Compound  Space group  System  Functional  Result
Sr₂VO₄  -  thin (001)-oriented layer, about 13 Å thick, with Pb for the outermost Sr  PBEsol  WF 2.81 eV
ScInO₃  R-3  -  HSE06  computed smallest direct gap 5.334 eV
ordered In₀.₅Al₀.₅Sb(11-20) slab  R3m  9.1 Å film  PBE  nearest-neighbor distance averaged over all atoms 2.732 angstrom; film thickness measured between the outermost atomic centers 7.737 angstrom; minimum interatomic distance 2.682 angstrom
ordered PbS₀.₅Se₀.₅(11-20) slab  P3m1  7.6 Å film  MACE-MPA-0 (machine-learned potential)  surface formation energy 0.09 J/m2
LaPt₃Si  Pm  Vac_Si⁰ defect, 30-atom cell, from the pure elements  PET-OMAD-S (machine-learned potential)  defect formation energy 2.74 eV
ordered Sn₀.₂₅Ge₀.₇₅  R3m  Si_Ge defect (next to 4 Ge), under +0.5% of biaxial strain in the (0001) plane ({111} on the underlying cubic axes), 1 in 21  PBEsol  a-axis lattice constant 4.191 angstrom; cell parameter along the c axis 20.40 angstrom; average distance from the dopant site to its 4 nearest neighbors 2.469 angstrom; ΔV_atom/V_atom -0.238 %
ordered Cs₀.₅Rb₀.₅Ag₂I₃  Amm2  -  PBEsol  average high-frequency dielectric constant 4.330; n_avg (long-wavelength limit, mean over directions) 2.081
ordered AlIn₀.₅Ga₀.₅O₃  R3  -  MACE-MPA-0+D3(BJ) (machine-learned potential)  atomic volume 9.8 Å^3/atom